First-principles data

Sr₂HCl₂F (P4̄m2, No. 115) by r2SCAN shifted to the HSE06 gap => photon energy at which the direct absorption coefficient reaches 1 μm⁻¹ 5.64 eV, calculated absorption onset energy minus bandgap 0.06 eV, photon energy at which the direct absorption coefficient reaches 10 μm⁻¹ 6.65 eV, 589 nm absorption coefficient due to k-conserving transitions 0.00 per μm, maximum theoretical PV efficiency for a 0.5-micrometer-thick absorber (direct absorption only) 0.0 %
TiCaSeO₆ (P3̄1c, No. 163) by r2SCAN shifted to the HSE06 gap => photon energy at which the direct absorption coefficient reaches 1 μm⁻¹ 4.35 eV, calculated absorption onset energy minus bandgap 0.43 eV, photon energy at which the direct absorption coefficient reaches 10 μm⁻¹ 4.91 eV, 589 nm absorption coefficient due to k-conserving transitions 0.00 per μm, maximum theoretical PV efficiency for a 0.5-micrometer-thick absorber (direct absorption only) 0.0 %